When tetragonal Ta4NiP (tantalum nickel phosphide) (#124) is calculated with DFT (r2SCAN), the product of resistivity and electron mean free path along the least favourable axis is 22.6 ×10⁻¹⁶ Ω m².

When CoPdSn4 (P4/mmm) is calculated with DFT (r2SCAN), the product of resistivity and electron mean free path along the least favourable axis is 18.6 ×10⁻¹⁶ Ω m².

When tetragonal Y-Au-Zn-In compound Y2Au4Zn3In (#115) is calculated with DFT (r2SCAN), the product of resistivity and electron mean free path along the least favourable axis is 18.9 ×10⁻¹⁶ Ω m².

We ran DFT (r2SCAN) on TaPd2Cu (I4/mmm) and found that its product of resistivity and electron mean free path along the least favourable axis is 26.3 ×10⁻¹⁶ Ω m².

When monoclinic Pd-Pt-Cu compound Pd3Pt4Cu (#12) is calculated with DFT (r2SCAN), the product of resistivity and electron mean free path along the least favourable axis is 9.98 ×10⁻¹⁶ Ω m².

When orthorhombic Sc-Zr-Ir compound ScZrIr (#62) is calculated with DFT (r2SCAN), the product of resistivity and electron mean free path along the least favourable axis is 23.6 ×10⁻¹⁶ Ω m².

When orthorhombic Y3FeC3 (yttrium iron carbide) (#63) is calculated with DFT (r2SCAN), the product of resistivity and electron mean free path along the least favourable axis is 49.7 ×10⁻¹⁶ Ω m².

When tetragonal La-Mg-Sn compound LaMg2Sn (#123) is calculated with DFT (r2SCAN), the product of resistivity and electron mean free path along the least favourable axis is 19.1 ×10⁻¹⁶ Ω m².

When tetragonal HfCo4B4 (hafnium cobalt boride) (#86) is calculated with DFT (r2SCAN), the product of resistivity and electron mean free path along the least favourable axis is 79.7 ×10⁻¹⁶ Ω m².

When CoNi2B (Cmcm) is calculated with DFT (r2SCAN), the product of resistivity and electron mean free path along the least favourable axis is 9.24 ×10⁻¹⁶ Ω m² and the degree of transport spin polarisation is 45 %.

We ran DFT (r2SCAN) on hexagonal Y-Zn-In compound Y6ZnIn2 (#189) and found that its product of resistivity and electron mean free path along the least favourable axis is 107 ×10⁻¹⁶ Ω m² and its degree of transport spin polarisation is 26 %.

We ran DFT (r2SCAN) on orthorhombic Sc-Zr compound ScZr2 (#63) and found that its product of resistivity and electron mean free path along the least favourable axis is 18.6 ×10⁻¹⁶ Ω m².

When tetragonal Ni-Au-Al compound NiAuAl (#107) is calculated with DFT (r2SCAN), the product of resistivity and electron mean free path along the least favourable axis is 10.6 ×10⁻¹⁶ Ω m².

When tetragonal Mo-Cu compound MoCu4 (#139) is calculated with DFT (r2SCAN), the product of resistivity and electron mean free path along the least favourable axis is 16.7 ×10⁻¹⁶ Ω m².

We ran DFT (r2SCAN) on tetragonal Ba2Pd3ZnGe4 (barium palladium zinc germanide) (#115) and found that its product of resistivity and electron mean free path along the least favourable axis is 31.5 ×10⁻¹⁶ Ω m².

When tetragonal Hf-Mn-Rh compound Hf3Mn2Rh (#123) is calculated with DFT (r2SCAN), the product of resistivity and electron mean free path along the least favourable axis is 25.2 ×10⁻¹⁶ Ω m² and the degree of transport spin polarisation is -15 %.